First-principles data

optB88-vdW//PBE0-D3(BJ) gives the gas-phase reaction Al(CH3CH(CH2)CH3)2(Me-amd) → AlH(CH3CH(CH2)CH3)(Me-amd) + CH3C(CH2)CH3 (Me-amd: N,N'-dimethylacetamidinate) (remark: not checked against measurements) a heat of reaction, ΔH, at 298 K of 93.7 kJ mol⁻¹. r²SCAN-D4//PBE0-D3(BJ) gives the gas-phase reaction Sc(Me-amd)Cp2 → Sc(CH3NC(CH3)NCH2)Cp2 + H (Me-amd: N,N'-dimethylacetamidinate) (remark: not checked against measurements) a heat of reaction, ΔH, at 298 K of 334.9 kJ mol⁻¹. PW6B95-D3(BJ)//ωB97X-D3(BJ) gives the conversion of MoO2Cl2 and SiH3N(CH3)2 into MoO2(N(CH3)2)Cl and SiH3Cl by ligand exchange in the vapor phase (remark: not checked against measurements) a reaction enthalpy ΔH_r (298 K) of -31.8 kJ mol⁻¹. ωB97M-V//PBE0-D3(BJ) predicts that the gas-phase reaction La(OMe)3 + H2O → La(OH)(OMe)2 + MeOH (remark: not checked against measurements) has a ΔrH(298 K) of 4.3 kJ mol⁻¹, a free energy change ΔG for the reaction at 298 K, 1 bar of -1 kJ mol⁻¹, a free energy change ΔG for the reaction at 500 K, 1 bar of -6 kJ mol⁻¹ and a free energy change ΔG for the reaction at 700 K, 1 bar of -12 kJ mol⁻¹. ωB97M-V//PBE0-D3(BJ) predicts that the gas-phase reaction InMe2Cl + H2O → InMeCl(OH) + CH4 (remark: not checked against measurements) has a ΔrH(298 K) of -49.6 kJ mol⁻¹, a free energy change ΔG for the reaction at 298 K, 1 bar of -46 kJ mol⁻¹, a free energy change ΔG for the reaction at 500 K, 1 bar of -44 kJ mol⁻¹ and a free energy change ΔG for the reaction at 700 K, 1 bar of -42 kJ mol⁻¹. ωB97M-V//ωB97X-D3(BJ) gives the gas-phase silylation Si(CH3)3(N(CH3)2) + Si2H6 → CH3N(CH3)Si(CH3)2SiH3 + SiH3CH3 (remark: not checked against measurements) a reaction enthalpy ΔH_r (298 K) of 10.9 kJ mol⁻¹, a ΔG of reaction at 100 °C and 1 bar of 9.4 kJ mol⁻¹, a ΔG of reaction at 200 °C and 1 bar of 9.4 kJ mol⁻¹, a ΔG of reaction at 300 °C and 1 bar of 9.5 kJ mol⁻¹ and a ΔG of reaction at 400 °C and 1 bar of 9.7 kJ mol⁻¹. r²SCAN-D4//PBE0-D3(BJ) gives the gas-phase reaction SbH2(nPr) → SbH + C3H8 (remark: not checked against measurements) a ΔrH(298 K) of 61.2 kJ mol⁻¹. r²SCAN-D4//PBE0-D3(BJ) predicts that the gas-phase reaction SiH2(NEt2)2 + H2O → SiH(NEt2)2(OH) + H2 has a ΔrH(298 K) of -107.6 kJ mol⁻¹. PBE0-D3(BJ)//ωB97X-D3(BJ) gives the homogeneous gas reaction in which Rh(CH2CHCH2)(CO) oxidatively adds H2O to afford RhH(CH2CHCH2)(OH)(CO) (remark: the same calculation in ωB97M-V missed its lab check on transition metals' reaction enthalpies) a reaction enthalpy ΔH_r (298 K) of 17.3 kJ mol⁻¹. ωB97M-V//PBE0-D3(BJ) predicts that the gas-phase reaction Al(acac)I2 → Al(CH3C(O)CHC(CH2)O)I2 + H (acac: acetylacetonate) (remark: not checked against measurements) has a heat of reaction, ΔH, at 298 K of 392.5 kJ mol⁻¹. PW6B95-D3(BJ)//ωB97X-D3(BJ) gives the vapor-phase ligand metathesis of HfF4 with SiH2Cl2 giving HfHF3 and SiHCl2F (remark: not checked against measurements) a reaction enthalpy ΔH_r (298 K) of 71.2 kJ mol⁻¹. r²SCAN-D4//ωB97X-D3(BJ) gives the gas-phase oxidative addition PtCl2(CO)2 + CH4 → PtH(CH3)Cl2(CO)2 (remark: the same calculation in ωB97M-V missed its lab check on transition metals' reaction enthalpies) a reaction enthalpy ΔH_r (298 K) of 151.9 kJ mol⁻¹.